First-principles data

* In2Al3As4P (Imm2): PBE+D3 (remark: doubtful: it includes the strain energy of another functional's geometry) alloy formation enthalpy from the Imm2 parent compounds In₂Al₃P₅ and In₂Al₃As₅ -0.095 meV/atom